Pca2_1 Hf₀.₅Zr₀.₅O₂ (011) slab in vacuum (8 cation layers), polar axis c, Hf and Zr in alternate planes, 1×2 cell, with 1 × (F⁻ added on the positive face and O replaced by F on the negative face) per 75 Å² cell by r2SCAN+rVV10 (remark: not checked against measurements; the k-mesh can miss a band edge) => ionisation energy of the positively polarised face 6.91 eV, ionisation energy at the polarisation's negative face 7.13 eV, E_vac − E_CBM at the positive polar face 3.06 eV, electron affinity of the negative polar surface 3.27 eV, computed band gap (counting any surface states) 3.85 eV
vacuum-separated HfO₂ (101) slab containing 3 cation planes and constructed from the tetragonal structure (space group P42/nmc), indexed on a 3.6 × 3.6 × 5.2 Å cell, with 4 × (O replaced by 2 F) on each face per 45 Å² cell by one-shot HSE06 on r2SCAN+rVV10 orbitals and geometries (remark: not checked against measurements; it may have no barrier to the lower form; only metastable; the k-mesh can miss a band edge) => energy from the valence band maximum to the vacuum level (average of both surfaces) 11.29 eV, electron affinity averaged over both surfaces 4.56 eV, computed band gap (counting any surface states) 6.73 eV